Simulation summary

## orthorhombic S7Sc37Si30 (No. 71)
DFT-r2SCAN results
shear modulus: 71 GPa
Young's modulus: 174 GPa

## hexagonal CaNi4O8 (No. 194)
r2SCAN+U+rVV10 results
shear modulus: 58 GPa
Young's modulus: 148 GPa

## orthorhombic NbO7Y3 (No. 20)
DFT-HSE06 results
net magnetic moment: 0.00 μB per atom

## rhombohedral Ag24As6CO32S (No. 146)
DFT-HSE06 results
net magnetic moment: 0.00 μB per atom

## Ni(IO3)2 (Pa-3)
r2SCAN+U results
shear modulus: 31 GPa
Young's modulus: 74 GPa

## TiVMo (P3m1), (0001) surface
DFT-r2SCAN results
surface energy: 2.43 J/m²

## Y3Sc7O14 (P1), (11-3) surface
DFT-r2SCAN results
surface energy: 1.36 J/m²

## trigonal AcFeGe2O7 (No. 152)
r2SCAN+U results
bulk modulus: 91 GPa

## tetragonal P32PbSi8Sn7Zn16 (No. 81)
r2SCANh results
calculated band gap with spin-orbit coupling: 1.70 eV
density: 4.13 g/cm³
energy above competing phases: 20 meV/atom

## monoclinic Ba3LaLiN6Si2 (No. 9)
DFT-r2SCAN results
net magnetic moment: 0.00 μB per atom

## WZnAl2 (I4/mmm)
DFT-r2SCAN results
volume: 14.6 Å³ per atom

## orthorhombic Co4Ge2Si7Th7 (No. 65)
DFT-r2SCAN results
formation energy: -0.73 eV per atom